| Crystal | Symmetry | Functional | Result |
|---|---|---|---|
| orthorhombic ZnSnN2 | Pna21 | the study of doping limits (r²SCAN, against HSE06's band edges) | depth of the n-type pinning level below the bottom of the conduction band -0.97 eV; Fermi-level limit for hole doping, measured upward from the top of the valence band 0.90 eV; lower of the two doping limits, each measured into the gap from its band edge -0.97 eV |
| As2Se3 | C2/m | the study of doping limits (r²SCAN+rVV10, against HSE06's band edges) | depth of the n-type pinning level below the bottom of the conduction band 0.286 eV; Fermi-level limit for hole doping, measured upward from the top of the valence band -0.17 eV |
| HoH$_2$Cl | R-3m, rhombohedral | the study of doping limits (r²SCAN+rVV10, against HSE06's band edges) | depth of the n-type pinning level below the bottom of the conduction band 0.33 eV; Fermi-level limit for hole doping, measured upward from the top of the valence band 0.32 eV; lower of the two doping limits, each measured into the gap from its band edge 0.32 eV |
| CuSn$_{12}$Si$_{16}$As$_3$ | P1, triclinic | the study of doping limits (r²SCAN, against HSE06's band edges) | depth of the n-type pinning level below the bottom of the conduction band 0.51 eV; Fermi-level limit for hole doping, measured upward from the top of the valence band 0.26 eV |
| Li$_2$MgGeTe$_4$ | I-4, tetragonal | the study of doping limits (r²SCAN, against HSE06's band edges) | depth of the n-type pinning level below the bottom of the conduction band 0.541 eV; Fermi-level limit for hole doping, measured upward from the top of the valence band 0.71 eV |
| chalcopyrite CuGaTe2 | I-42d | the study of doping limits (r²SCAN, against HSE06's band edges) | depth of the n-type pinning level below the bottom of the conduction band 0.61 eV; Fermi-level limit for hole doping, measured upward from the top of the valence band -0.38 eV; lower of the two doping limits, each measured into the gap from its band edge -0.38 eV |
| BiIn3S6 | P21/m | the study of doping limits (r²SCAN+rVV10, against HSE06's band edges) | depth of the n-type pinning level below the bottom of the conduction band 0.47 eV; Fermi-level limit for hole doping, measured upward from the top of the valence band 0.87 eV |
| hexagonal YGaO$_3$ | P6$_3$cm, hexagonal | the study of doping limits (r²SCAN, against HSE06's band edges) | depth of the n-type pinning level below the bottom of the conduction band -0.17 eV; Fermi-level limit for hole doping, measured upward from the top of the valence band 1.71 eV |
| CaHg3Se4 | P-43m | the study of doping limits (r²SCAN+rVV10, against HSE06's band edges) | depth of the n-type pinning level below the bottom of the conduction band -0.15 eV |
| ZnBeTe$_2$ | P-4m2, tetragonal | the study of doping limits (r²SCAN, against HSE06's band edges) | depth of the n-type pinning level below the bottom of the conduction band 0.81 eV; Fermi-level limit for hole doping, measured upward from the top of the valence band -0.75 eV |
| CdGaSbTe | R3m, rhombohedral | the study of doping limits (r²SCAN+rVV10, against HSE06's band edges) | depth of the n-type pinning level below the bottom of the conduction band -0.37 eV; Fermi-level limit for hole doping, measured upward from the top of the valence band -0.05 eV; lower of the two doping limits, each measured into the gap from its band edge -0.37 eV |
| Hf$_7$SnO$_{16}$ | P1, triclinic | the study of doping limits (r²SCAN, against HSE06's band edges) | depth of the n-type pinning level below the bottom of the conduction band 0.95 eV; Fermi-level limit for hole doping, measured upward from the top of the valence band 1.03 eV |
| Ag$_2$CuSbS$_4$ | I-4, tetragonal | the study of doping limits (r²SCAN+rVV10, against HSE06's band edges) | depth of the n-type pinning level below the bottom of the conduction band 0.04 eV; Fermi-level limit for hole doping, measured upward from the top of the valence band -0.43 eV |
| Bi2WO6 | Aea2 | the study of doping limits (r²SCAN, against HSE06's band edges) | depth of the n-type pinning level below the bottom of the conduction band -0.08 eV; Fermi-level limit for hole doping, measured upward from the top of the valence band 1.33 eV |
| monoclinic potassium hexabromostannate(IV) | - | the study of doping limits (r²SCAN, against HSE06's band edges) | depth of the n-type pinning level below the bottom of the conduction band -0.16 eV |
| CuIn3Se5 | P1 | the study of doping limits (r²SCAN+rVV10, against HSE06's band edges) | depth of the n-type pinning level below the bottom of the conduction band -0.21 eV; Fermi-level limit for hole doping, measured upward from the top of the valence band 0.30 eV |
| MgMoN$_2$ | P6$_3$/mmc, hexagonal | the study of doping limits (r²SCAN+rVV10, against HSE06's band edges) | depth of the n-type pinning level below the bottom of the conduction band -0.35 eV; Fermi-level limit for hole doping, measured upward from the top of the valence band -1.84 eV; larger of the n-type and p-type doping limits -0.35 eV |
| CdZn$_2$Te$_3$ | Cc, monoclinic | the study of doping limits (r²SCAN, against HSE06's band edges) | depth of the n-type pinning level below the bottom of the conduction band 0.07 eV; Fermi-level limit for hole doping, measured upward from the top of the valence band -0.44 eV |
| Li₂SrSiTe₄ | I4̄2m | the study of doping limits (r²SCAN, against HSE06's band edges) | depth of the n-type pinning level below the bottom of the conduction band 0.325 eV; Fermi-level limit for hole doping, measured upward from the top of the valence band -0.21 eV |
| Ca$_4$Bi$_6$O$_{13}$ | Amm2, orthorhombic | the study of doping limits (r²SCAN, against HSE06's band edges) | depth of the n-type pinning level below the bottom of the conduction band 0.61 eV; Fermi-level limit for hole doping, measured upward from the top of the valence band 0.93 eV |
| tetradymite-type Bi2Te2Se | R-3m | the study of doping limits (r²SCAN+rVV10, against HSE06's band edges) | depth of the n-type pinning level below the bottom of the conduction band -0.27 eV; Fermi-level limit for hole doping, measured upward from the top of the valence band -0.16 eV; larger of the n-type and p-type doping limits -0.16 eV |
| Ba$_2$OTe | P4/nmm, tetragonal | the study of doping limits (r²SCAN+rVV10, against HSE06's band edges) | depth of the n-type pinning level below the bottom of the conduction band -1.078 eV; Fermi-level limit for hole doping, measured upward from the top of the valence band 0.26 eV |
| Cu2SiS3 | Cmc21 | the study of doping limits (r²SCAN, against HSE06's band edges) | depth of the n-type pinning level below the bottom of the conduction band 1.14 eV; Fermi-level limit for hole doping, measured upward from the top of the valence band -0.44 eV |
| stannite-type CuZn$_2$GaSe$_4$ | - | the study of doping limits (r²SCAN+rVV10, against HSE06's band edges) | depth of the n-type pinning level below the bottom of the conduction band 0.65 eV; Fermi-level limit for hole doping, measured upward from the top of the valence band 0.23 eV; lower of the two doping limits, each measured into the gap from its band edge 0.23 eV |
| CsErZnSe$_3$ | Cmcm, orthorhombic | the study of doping limits (r²SCAN, against HSE06's band edges) | depth of the n-type pinning level below the bottom of the conduction band 0.62 eV; Fermi-level limit for hole doping, measured upward from the top of the valence band -0.29 eV |
| LiCuGa$_2$S$_4$ | I-4, tetragonal | the study of doping limits (r²SCAN, against HSE06's band edges) | depth of the n-type pinning level below the bottom of the conduction band 0.94 eV; Fermi-level limit for hole doping, measured upward from the top of the valence band 0.18 eV; lower of the two doping limits, each measured into the gap from its band edge 0.18 eV |
| LiBi$_3$S$_5$ | C2/m, monoclinic | the study of doping limits (r²SCAN, against HSE06's band edges) | depth of the n-type pinning level below the bottom of the conduction band 0.41 eV; Fermi-level limit for hole doping, measured upward from the top of the valence band 0.82 eV; larger of the n-type and p-type doping limits 0.82 eV |
| BaSiN$_2$ | Cmce, orthorhombic | the study of doping limits (r²SCAN, against HSE06's band edges) | depth of the n-type pinning level below the bottom of the conduction band 0.64 eV; Fermi-level limit for hole doping, measured upward from the top of the valence band 0.11 eV; lower of the two doping limits, each measured into the gap from its band edge 0.11 eV |
| Ag$_2$ZnSnTe$_3$S | Cm, monoclinic | the study of doping limits (r²SCAN+rVV10, against HSE06's band edges) | depth of the n-type pinning level below the bottom of the conduction band 0.05 eV |
| karrooite (magnesium dititanate) | Cmcm, orthorhombic | the study of doping limits (r²SCAN, against HSE06's band edges) | depth of the n-type pinning level below the bottom of the conduction band 0.02 eV; Fermi-level limit for hole doping, measured upward from the top of the valence band 2.40 eV |
| Cu$_2$HgGeSeS$_3$ | Cm, monoclinic | the study of doping limits (r²SCAN, against HSE06's band edges) | depth of the n-type pinning level below the bottom of the conduction band 0.137 eV; Fermi-level limit for hole doping, measured upward from the top of the valence band 0.18 eV |
| ErAgTe$_2$ | P-42$_1$m, tetragonal | the study of doping limits (r²SCAN, against HSE06's band edges) | depth of the n-type pinning level below the bottom of the conduction band 0.65 eV; Fermi-level limit for hole doping, measured upward from the top of the valence band -0.26 eV; lower of the two doping limits, each measured into the gap from its band edge -0.26 eV |